Bi3AlO6 in R3 was studied in r²SCAN+D4, where its enthalpy of formation equals -1.69 eV per atom.